Computed values

Sr2AuN [P21/m], (010) surface, 7.8 Å film
functional: r²SCAN
calculated direct band gap: 0.179 eV

MgCu9In2 [C2/m, No. 12], neutral copper vacancy (site 2 of 3), supercell size: 36 atoms, reference: pure elements
functional: GGA-PBEsol
defect formation energy: 1.02 eV

Ge6Si5C [Pm, No. 6], phosphorus dopant on a silicon site (site 2 of 5), substituted fraction x = 1/10
functional: LDA
N(E) within ~0.4 eV of E_F: 0.154 states/eV per atom

NiGeP3(010) surface [Cc, No. 9], 21.1-Å-thick slab
functional: r2SCAN+rVV10
γ_surf: 1.02 J m⁻²

Ba3Mg4Au4 [Immm], neutral B interstitial, 33-atom cell
functional: optB88-vdW
N(E) within ~0.4 eV of E_F: 0.538 states/eV per atom

BaScAs [P4/nmm, No. 129], lead dopant on an arsenic site, substituted fraction x = 1/8
functional: PET-OMat-S (machine-learned potential)
energy of substitution: 1.78 eV

Mg2Pd3Sb [P-3m1], (11-20) surface, 9.1 Å film
functional: PET-MAD-S 1.6 (machine-learned potential)
γ_surf: 0.90 J m⁻²

Hg3Zn3S4Se2 [Cm, No. 8], lithium dopant on a mercury site (site 2 of 3), substituted fraction x = 1/9
functional: r²SCAN
unit-cell parameter a: 14.99 Å
lattice parameter b: 3.963 Å
c-axis length: 9.748 Å
average distance from the dopant site to its 4 nearest neighbors: 2.442 Å
change in cell volume per atom: -1.692 %

Ca3Mg3In2Ga(10-10) surface [P-62m, No. 189], 13.7-Å-thick slab
functional: r²SCAN
remark: doubtful
N(E) within ~0.2 eV of E_F: 0.549 states/eV per atom

Ta2CrMn3 [R-3m, No. 166], zinc dopant on a manganese site, x_Zn = 16.7%
functional: GGA-PBEsol
N(E) within ~0.4 eV of E_F: 1.113 states/eV per atom
spin polarization near the Fermi level: 2.95 %

In6P5As(100) surface [C2, No. 5], 12.5-Å-thick slab
functional: GGA-PBEsol
ionisation energy: 5.13 eV

SrRuTeO6 [P312, No. 149], fluorine dopant on an oxygen site, substituted fraction x = 1/18
functional: mBJ
net μ_spin per cell: 5 Bohr magnetons
maximum site-projected spin moment: 1.439 Bohr magnetons

ordered Sc2Si1.5Ge0.5O7 [P1, No. 1]
functional: r²SCAN
CBM effective mass: 2.71 m_0

Hf4InBi [Cmmm, No. 65]
functional: r²SCAN
N(E) within ~0.4 eV of E_F: 0.604 states/eV per atom

1T-SiTe2, selenium dopant on a silicon site, x_Se = 11.1%
functional: rVV10
N(E) within ~0.4 eV of E_F: 0.533 states/eV per atom

Cs2WBr6 [Fm-3m], (110) surface, 11.2 Å film
functional: AM05
calculated E_gap: 0.00 eV

PtPd2Cu(001) surface [Cmcm, No. 63], 3.8-Å-thick slab
functional: r2SCAN+D3(BJ)
N(E) within ~0.2 eV of E_F: 1.295 states/eV per atom

ScAgZrS4 [Imma, No. 74], neutral zirconium vacancy, periodic cell with 28 atoms
functional: r²SCAN
calculated widest band gap in the vicinity of the Fermi level: 0.881 eV
calculated HOMO-LUMO gap: 0.000 eV

MnZnGa2 [P4/mmm], Fe substituting for Mn, 1 in 8
functional: HSE
energy of substitution: 0.50 eV

Ta2NiRh3 [C2, No. 5]
functional: optPBE-vdW
mean atomic volume: 15.1 Å³ per atom

Pd8InSn2 [Immm]
functional: GGA-PBEsol
mean atomic volume: 16.5 Å³ per atom

LuMoO4Cl(010) surface [P-1, No. 2], 11.9-Å-thick slab
functional: HSE
calculated direct band gap: 4.191 eV

CdSn7O8 [Amm2]
functional: LDA
remark: doubtful: it includes the strain energy of another functional's geometry
heat of formation: -1.49 eV per atom

Cs2NiBr5(100) surface [I4mm, No. 107], 7.5-Å-thick slab
functional: r2SCAN+rVV10
electron affinity χ: 5.58 eV

ordered W0.75Mo0.25Ge0.5Si1.5 [C2/m, No. 12], neutral germanium vacancy, periodic cell with 36 atoms
functional: GGA-PBEsol
N(E) within ~0.4 eV of E_F: 0.303 states/eV per atom

InGa3Al2N6 [P31m]
functional: LDA
hole eff. mass (directional harmonic avg.): 0.512 m_0

IrCo7Ni2 [C2/m]
functional: r²SCAN
total magnetic moment per atom: 1.51 Bohr magnetons per atom

NbWMo2Si8 [I4/mmm, No. 139], neutral silicon-on-molybdenum antisite defect, supercell size: 24 atoms, reference: pure elements
functional: PET-OMat-S (machine-learned potential)
defect formation energy: 4.67 eV

Hf2Zr2VN5 [C2/m, No. 12]
functional: r²SCAN
N(E) within ~0.2 eV of E_F: 0.326 states/eV per atom
spin polarization near the Fermi level: 7.68 %
maximum site-projected spin moment: 1.773 Bohr magnetons

CdSnPAs [I2_12_12_1, No. 24]
functional: revPBE0
calculated E_gap: 1.35 eV

NbRhNi2 [Pmmn, No. 59]
functional: SevenNet-l3i5 (machine-learned potential)
heat of formation: -0.37 eV per atom

FeCr2Se4(110) surface [C2/m, No. 12], 17.0-Å-thick slab
functional: r²SCAN
remark: doubtful
electron work function: 4.98 eV